Crystal  Method  Remark  Result
F-43m GaP (110) covered by P-3m1 Ti2O (01-11)  r²SCAN+rVV10 with HSE06 band edges  this method failed a lab check: a barrier's change between two metals on one substrate  electron barrier 1.26 eV; hole barrier 0.95 eV
interface between PtGe and c-BN (001)  r²SCAN with HSE06 band edges  this method failed its lab check  electron barrier 3.14 eV; hole barrier 2.64 eV
Al3Sc (111)–Mg-ended KMgF3 (001) interface  r²SCAN+rVV10 with HSE06 band edges  -  electron barrier 3.95 eV
amorphous Hf0.5Zr0.5O1.71N0.19 on 4H-SiC  r²SCAN with hybrid band edges  a learned potential made the glass; this method failed a lab check: barrier for electrons  electron barrier 0.211 eV
Cr (110)–BaO (001) interface  r²SCAN+rVV10 with HSE06 band edges  -  electron barrier 0.26 eV
P4_2/mnm FeGa3 (001) covered by Pm-3m LaCd (100)  r²SCAN+rVV10 with HSE06 band edges  this method failed a lab check: a barrier's change between two metals on one substrate  electron barrier 0.57 eV; hole barrier 0.35 eV
Pd (111)–Y2Si2O7 (111) interface  r²SCAN+rVV10 with HSE06 band edges  -  electron barrier 3.14 eV
PdGa5 on Ge(001)  r²SCAN with HSE06 band edges  this method failed its lab check  electron barrier 0.66 eV; hole barrier -0.01 eV